Simulation summary

Calculations on Rh on In's site in ZnInGaO4 (space group R3m) (ordered model, neutral, 1e20 defects/cm³, 300 K, relaxation-time approximation) with PBEsol (partly with r²SCAN force constants) + T-matrix and Boltzmann transport (remark: the same calculation in r2SCAN missed its lab check; the real, disordered material conducts heat much less well) yield a frequency up to which the spectral thermal conductivity integrates to 50% of κ$_{lat}$ of 1.6 THz and a phonon mean free path at 50% cumulative thermal conductivity of 190 nm. Calculations on a substitutional S impurity (SNb) in columbium (Nb) (space group Im-3m) with DFT-r2SCAN (remark: the same calculation in PBEsol missed its lab check) yield a minimum principal component of the elastic dipole tensor (positive = expansive) of -5.4 eV, an intermediate eigenvalue of the elastic dipole tensor (positive for lattice expansion) of -5.4 eV and a highest principal component of the elastic dipole tensor, P$_{max}$ (positive for expansion of the host) of -1.2 eV.